c-silicon, tellurium-platinum pair (Te_Si–Pt_Si), total spin moment of 1 μB in the +1 charge state and 0 μB in the 0 charge state by DD-r2SCAN (remark: the spin is unsure; such barriers missed their lab check, and real ones can be far lower) → Marcus capture barrier (electron capture at charge +1) 0.20 eV, Marcus capture barrier (hole capture at charge 0) 0.32 eV
monoclinic HfO2 (P21/c), C on O's site next to a vacancy of O, on the O site with 3 Hf neighbours at a mean 2.08 Å and the O site with 3 Hf neighbours at a mean 2.08 Å, net spin 1 μB at charge +3 and 0 μB at charge +2, in a metastable form at charge +2 by HSE (remark: it has rearranged away from the named sites; one charge is never the lowest (negative U); the host also self-traps holes; such barriers missed their lab check, and real ones can be far lower) → Marcus capture barrier (hole capture at charge +2) 0.60 eV